gaseous PH(tBu), name: (tert-butyl)hydridophosphorus
functional: ωB97M-V without VV10//ωB97X-D3(BJ)
permanent electric dipole moment: 1.35 D

two-atom system of uncharged Kr and Ir in free space, lowest state found, positive when the dipole vector (− to +) points toward Ir
functional: scalar-relativistic r2SCAN
electric dipole moment μ(r = 1.4 Å): 0.27 D
electric dipole moment μ(r = 1.5 Å): 0.07 D
electric dipole moment μ(r = 1.6 Å): -0.20 D
electric dipole moment μ(r = 1.8 Å): -0.28 D
electric dipole moment μ(r = 2 Å): -0.93 D
electric dipole moment μ(r = 2.2 Å): -1.48 D

gaseous ScH(N(CH3)2)2
functional: ωB97X-D3(BJ)
magnitude of the dipole moment: 1.93 D

gaseous Ru(cyclo[C(CH2CH2)CHCHCHCH])(EtCp)
functional: ωB97X-D3(BJ)
magnitude of the dipole moment: 0.53 D